formula	symmetry	theory	result
tetragonal Sc$_2$Ni$_2$SnSb (scandium nickel tin antimonide)	P$\bar{4}$m2, tetragonal	DFT (r2SCAN)	density ρ 6.54 g/cc; formation energy with respect to competing phases -4 meV/atom; cohesive energy 4.68 eV/atom; Fermi-level density of states 0.61 per eV per atom
AlGe14VO32	Cmmm	hybrid DFT (HSE06)	calculated VBM–CBM gap 2.48 eV
hexagonal LaSmThAl$_6$ intermetallic	P6mm, hexagonal	DFT (PBEsol)	density ρ 5.63 g/cc; Fermi-level density of states 0.38 per eV per atom
trigonal Li$_3$InO$_3$ (lithium indium oxide)	P$\bar{3}$1m, trigonal	DFT (r2SCAN)	formation energy -1.90 eV/atom